DFT results

r²SCAN predicts that tungsten (Pm-3n) (A15 crystal, shear plane (001), shear direction [110], cell otherwise free to relax) has a length of the most stretched W–W bond at 17.5% shear strain of 3.005 angstrom, a length of the most stretched W–W bond at 21% shear strain of 3.046 angstrom and a length of the most stretched W–W bond at 24.5% shear strain of 3.086 angstrom.